First-principles data

r²SCAN+rVV10 run on CrCoTe₂Br₂ (P1̄) (remark: doubtful: it includes the strain energy of another functional's geometry) finished: ΔH_mix relative to CoTeBr (C2/m) and CrTeBr (C2/m) = 26.71 meV atom⁻¹